According to DFT-r2SCAN, an In atom (with a share of the trapped electrons; neighbours O at 2.13, 2.19, 2.20 and 2.51 Å; nearest metal Zn at 2.75 Å; 3.85 Å from the defect) at an O vacancy holding one H (charge -1; as H on metal; the missing O was bonded to 1 Ga and 2 Zn; nearest metals Ga at 1.7 Å, Zn at 1.9 Å, Zn at 2.1 Å, Ga at 3.2 Å and Ga at 3.6 Å) in amorphous-phase InGaZnO4 (remark: a learned potential made the glass; it may ionize in a larger cell; metals trap two of the electrons, and in HSE06 such forms are almost never as stable as charge +1) has a change in atomic-sphere s occupancy Δns (same atom, with the defect minus without) of 0.17.
At the DFT-r2SCAN level, an In atom (with a share of the trapped electrons; neighbours O at 2.09, 2.13, 2.18 and 2.41 Å; nearest metal In at 2.86 Å; 1.47 Å from the defect) at an O vacancy (charge 0; the missing O was bonded to 3 In and 1 Ga; nearest metals In at 1.5 Å, In at 1.9 Å, Ga at 2.4 Å, In at 2.8 Å and Zn at 3.2 Å) in amorphous In-Ga-Zn-O (In:Ga:Zn = 2:1:1) (remark: a learned potential made the glass; includes a lasting rearrangement of the glass) shows a change in atomic-sphere s occupancy Δns (same atom, with the defect minus without) of 0.12.